[rev-vdW-DF2] the reaction Ru(EtCp)(dmpd)* → Ru(CH3C(CH)CHC(CH2)CH3)(EtCp)* + H* on Ru(0001) precovered with 1.3 dmpd per nm², 1.59 nm² cell, dmpd: 2,4-dimethylpentadienyl: C-H distance in the transition state (breaking bond) = 1.46 Å, magnitude of the transition state's imaginary frequency (rigid slab) = 754 cm-1, net Bader charge on the adsorbate in the transition state = -0.44 e, zero-point correction to the forward barrier = -0.24 eV
[rev-vdW-DF2] reaction Co(iPr-dad)2* → Co(CH3CH(CH3)NCHCNCH(CH3)CH3)(iPr-dad)* + H* on Co/Si-terminated CoSi(100) precovered with 20.5 Co per nm², 1.56 nm² cell, iPr-dad: 1,4-diisopropyl-1,4-diazabutadiene (remark: a structure isn't fully relaxed): C-H distance in the transition state (breaking bond) = 1.52 Å, magnitude of the transition state's imaginary frequency (rigid slab) = 789 cm-1, net Bader charge on the adsorbate in the transition state = -1.01 e, zero-point correction to the forward barrier = -0.10 eV